Simulation summary

Crystal & Symmetry & Method & Remark & ΔH$_{mix}$ relative to SiO$_{2}$ (P63/mmc) and GeO$_{2}$ (P63/mmc) [meV/atom] \\
\hline
SiGeO$_{4}$ & P6$_{3}$mc & r²SCAN+D3(BJ) & doubtful: the cell and its end members may not have kept one structure & 5.174 \\